Computed values

Compound & Space group & Method & n(0) & High-frequency dielectric constant ε_∞ & Optical constant n at 589 nm & Δn (long-wavelength limit) & Birefringence at a wavelength of 589 nm & Abbe's number \\
\hline
C10H14Br2ClN & P-1 & r2SCAN+rVV10 shifted to the HSE06 gap & 1.77 & 3.12 & 1.80 & 0.276 & 0.309 & 28 \\